Calculations on Pb4HfZr3S12 (lead hafnium zirconium sulfide) [Pm, #6] with LDA yield a mass density of 6.231 g/cc, an average nearest-neighbor distance ⟨d_NN⟩ of 2.548 Å, a lattice parameter a of 8.807 Å, a cell length b of 3.708 Å, a c-axis lattice parameter of 13.59 Å and a conventional unit cell angle β of 90.07 deg.

With PBE, we obtain for TaNb3 intermetallic [Fm-3m, #225] a mass density of 10.52 g/cc, an average nearest-neighbor distance ⟨d_NN⟩ of 2.867 Å, a lattice parameter a of 6.620 Å, an average distance from Nb to its 8 nearest neighbors of 2.867 Å and an average distance from Ta to its 8 nearest neighbors of 2.867 Å.

Calculations on Hf4Si4P2ICl [I4mm, #107] with PBEsol yield a mass density of 8.232 g/cc, an average nearest-neighbor distance ⟨d_NN⟩ of 2.633 Å, a lattice parameter a of 5.003 Å, a c-axis lattice parameter of 16.94 Å, an average distance from I to its 13 nearest neighbors of 3.173 Å and an average distance from Cl to its 13 nearest neighbors of 3.217 Å.

Calculations on Nb4CoSi (niobium cobalt silicide) [P4/mcc, #124] with PBE yield a mass density of 7.919 g/cc, an average nearest-neighbor distance ⟨d_NN⟩ of 2.565 Å, a lattice parameter a of 6.193 Å, a c-axis lattice parameter of 5.015 Å and an average distance from Co to its 10 nearest neighbors of 2.577 Å.

Calculations on Au2Rb2ICl5 [P1, #1] with r²SCAN yield a mass density of 4.581 g/cc, an average nearest-neighbor distance ⟨d_NN⟩ of 2.571 Å, a lattice parameter a of 7.139 Å, a cell length b of 7.200 Å, a c-axis lattice parameter of 7.974 Å and a mean shortest distance from I to any other atom of 2.668 Å.

With PBEsol, we obtain for RbK2B2Ta3O12 [Amm2, #38] a mass density of 5.773 g/cc, an average nearest-neighbor distance ⟨d_NN⟩ of 1.846 Å, a lattice parameter a of 3.917 Å, a cell length b of 15.27 Å, a c-axis lattice parameter of 8.848 Å and an average distance from K to its 17 nearest neighbors of 3.083 Å.

Calculations on Au2Ge [I41/amd] with r²SCAN yield a mass density of 13.15 g/cc and an average distance from Ge to its 16 nearest neighbors of 3.263 Å.

With PBE, we obtain for Sn2Sc2Te5 (tin scandium telluride) [Cm, #8] a mass density of 5.530 g/cc, an average nearest-neighbor distance ⟨d_NN⟩ of 2.938 Å, a lattice parameter a of 13.53 Å, a cell length b of 6.157 Å, a c-axis lattice parameter of 9.617 Å and a conventional unit cell angle β of 133.6 deg.

Calculations on TiSc2SiO7 [Cm, #8] with LDA yield a mass density of 3.521 g/cc, an average nearest-neighbor distance ⟨d_NN⟩ of 1.767 Å, a lattice parameter a of 6.353 Å, a cell length b of 8.571 Å, a c-axis lattice parameter of 4.913 Å and a conventional unit cell angle β of 101.5 deg.

Measurements on Rb4Au7Sn2 (R-3m) find a = 6.801, c = 29.09 Å (single crystal, single-crystal X-ray diffraction). With PBEsol, we obtain for Rb4Au7Sn2 intermetallic [R-3m, #166] a mass density of 8.404 g/cc, an average nearest-neighbor distance ⟨d_NN⟩ of 2.917 Å, a lattice parameter a of 6.806 Å, a c-axis lattice parameter of 28.94 Å and an average distance from Rb to its 17 nearest neighbors of 3.895 Å.

Calculations on SiGeAs2O [P2_1, #4] with PBEsol yield a mass density of 4.355 g/cc, an average nearest-neighbor distance ⟨d_NN⟩ of 1.982 Å, a lattice parameter a of 6.038 Å, a cell length b of 6.092 Å, a c-axis lattice parameter of 6.242 Å and a conventional unit cell angle β of 117.7 deg.

Calculations on Ag6Sc3Na3As4P2 [P321, #150] with PBE yield a mass density of 5.711 g/cc, an average nearest-neighbor distance ⟨d_NN⟩ of 2.695 Å, a lattice parameter a of 6.903 Å, a c-axis lattice parameter of 8.544 Å, an average distance from As to its 9 nearest neighbors of 2.845 Å and an average distance from P to its 9 nearest neighbors of 2.848 Å.

With PBEsol, we obtain for WTeMo2O12 [Cm, #8] a mass density of 5.225 g/cc, an average nearest-neighbor distance ⟨d_NN⟩ of 1.818 Å, a lattice parameter a of 10.69 Å, a cell length b of 10.69 Å, a c-axis lattice parameter of 3.866 Å and a conventional unit cell angle β of 90.04 deg.

Calculations on InGa3Al2As6 (indium gallium aluminum arsenide) [Pm, #6] with r²SCAN yield a mass density of 4.835 g/cc, an average nearest-neighbor distance ⟨d_NN⟩ of 2.464 Å, a lattice parameter a of 7.037 Å, a cell length b of 4.062 Å, a c-axis lattice parameter of 9.944 Å and a conventional unit cell angle β of 90.07 deg.

Calculations on Hg7Se2Te5 [Cm, #8] with r²SCAN yield a mass density of 7.723 g/cc, an average nearest-neighbor distance ⟨d_NN⟩ of 2.763 Å, a lattice parameter a of 19.85 Å, a cell length b of 4.583 Å, a c-axis lattice parameter of 11.20 Å and a conventional unit cell angle β of 111.8 deg.

Calculations on GaAlIn2P2As2 [Fmm2, #42] with r²SCAN yield a mass density of 4.624 g/cc, an average nearest-neighbor distance ⟨d_NN⟩ of 2.455 Å, a lattice parameter a of 8.131 Å, a cell length b of 8.183 Å, a c-axis lattice parameter of 11.62 Å and an average distance from Ga to its 4 nearest neighbors of 2.436 Å.

Calculations on Zn3CdTeSe2S [Cm] with r²SCAN yield a mass density of 5.255 g/cc, an average nearest-neighbor distance ⟨d_NN⟩ of 2.455 Å, a lattice parameter a of 8.239 Å, a cell length b of 8.244 Å, a c-axis lattice parameter of 5.827 Å and a conventional unit cell angle β of 90.51 deg.

Calculations on Mg2CdHg3Te6 (magnesium cadmium mercury telluride) [C2, #5] with r²SCAN yield a mass density of 6.065 g/cc, an average nearest-neighbor distance ⟨d_NN⟩ of 2.818 Å, a lattice parameter a of 6.552 Å, a cell length b of 19.50 Å, a c-axis lattice parameter of 6.552 Å and a conventional unit cell angle β of 90.01 deg.

With PBE, we obtain for Sr2Hf2Pb2As (strontium hafnium lead arsenide) [Cc, #9] a mass density of 8.374 g/cc, an average nearest-neighbor distance ⟨d_NN⟩ of 2.910 Å, a lattice parameter a of 10.03 Å, a cell length b of 14.11 Å, a c-axis lattice parameter of 6.460 Å and a conventional unit cell angle β of 117.6 deg.

With PBEsol, we obtain for TaNbP2 (tantalum niobium phosphide) [Pc, #7] a mass density of 8.981 g/cc, an average nearest-neighbor distance ⟨d_NN⟩ of 2.514 Å, a lattice parameter a of 4.690 Å, a cell length b of 4.690 Å, a c-axis lattice parameter of 6.113 Å and a conventional unit cell angle β of 112.6 deg.

With PBE, we obtain for Cs3TlPb4Br12 (cesium thallium lead bromide) [Pm, #6] a mass density of 5.050 g/cc, an average nearest-neighbor distance ⟨d_NN⟩ of 3.127 Å, a lattice parameter a of 10.05 Å, a cell length b of 4.620 Å, a c-axis lattice parameter of 16.94 Å and a conventional unit cell angle β of 90.38 deg.

Calculations on K2NaNb3O9 [P3m1] with PBE yield a mass density of 4.404 g/cc, an average nearest-neighbor distance ⟨d_NN⟩ of 2.056 Å, a lattice parameter a of 5.699 Å, a c-axis lattice parameter of 7.022 Å, an average distance from K to its 12 nearest neighbors of 2.861 Å and an average distance from Na to its 12 nearest neighbors of 2.861 Å.

Calculations on Li3NaB4O8 [P1, #1] with PBEsol yield a mass density of 2.139 g/cc, an average nearest-neighbor distance ⟨d_NN⟩ of 1.518 Å, a lattice parameter a of 4.401 Å, a cell length b of 5.723 Å, a c-axis lattice parameter of 6.903 Å and an average distance from Li to its 4 nearest neighbors of 2.011 Å.

Calculations on CaBaH4Ge2O8 [I-4, #82] with r²SCAN yield a mass density of 4.102 g/cc, an average nearest-neighbor distance ⟨d_NN⟩ of 1.442 Å, a lattice parameter a of 7.370 Å, a c-axis lattice parameter of 6.778 Å, an average distance from Ba to its 8 nearest neighbors of 2.722 Å and an average distance from Ca to its 8 nearest neighbors of 2.601 Å.